[DFT-r2SCAN] Al3CrLa2 (space group R-3m): g(E_F) = 0.50 per eV per atom